Calculated properties

Within HSEsol, HgTaNi2 (P4/mmm) is found to have a lowest zone-centre optic mode frequency (negative when imaginary) of 75.97 1/cm. Within SevenNet-0 (machine-learned potential), MgScAlTe4 (I-4) (+1% uniaxial strain along [110]) is found to have an E_strained − E_unstrained of 0.341 meV/atom and a stress along the uniaxial loading direction (positive for tension) of 0.307 GPa. Ni3O2 (Cmcm) was studied in SOGGA (remark: doubtful), where its volume equals 9.6 Å3/atom. Within GGA-PBEsol, CaAuAs (P-6m2) (remark: without LO-TO splitting) is found to have a highest Γ-point phonon frequency of 194 1/cm. Ba4TeSI2 (Cmmm) was studied in HSE06 (remark: doubtful: it includes the strain energy of another functional's geometry), where its relative energy E_rel (reference: P2/m ordering) equals 45.41 meV/atom. Within MACE-MPA-0 (machine-learned potential), LiMgCoPb (F-43m) is found to have a lowest zone-centre optic mode frequency (negative when imaginary) of 112.8 1/cm. ordered In0.2Ga0.2Al0.6Sb (R3m) ((0001) in-plane biaxial strain of -3%) was studied in PET-OMat-S (machine-learned potential), where its volume equals 30.0 Å3/atom. Within GGA-PBEsol, Ge2TeS3 (C2) (+0.5% uniaxial strain along [010]) is found to have an optical transition energy (median) of 4.498 eV, an E_strained − E_unstrained of -0.005 meV/atom and a stress along the uniaxial loading direction (positive for tension) of 0.097 GPa.